First-principles data

O-deficient site (V_O) with 2 H added, close to the a-Al2O3/a-InGaZnO4 interface, d_int = 5.1 Å (in a-Al2O3, from interface #1)
functional: r2SCAN
remark: one site in one model; a nearby site is lower; a lower state of another sort isn't counted; a lower structure may be missing; the passivant doesn't stay bonded at the defect; not checked against measurements
passivation reaction energy (negative if exothermic) exchanging atoms with H2 molecules (Fermi level at mid-gap of amorphous InGaZnO4): -2.09 eV